First-principles data

Compound, Symmetry, Case, Method, Result
B20 cobalt monosilicide, -, "Au_Co center, 1/16 substitution", MACE-MPA-0 (machine-learned potential), ΔE_sub 2.98 eV
(11-20)-oriented MgCdZnO3 surface, "P3m1, #156", 7.8 Å slab, DFT (PBE), calculated electronic band gap 1.04 eV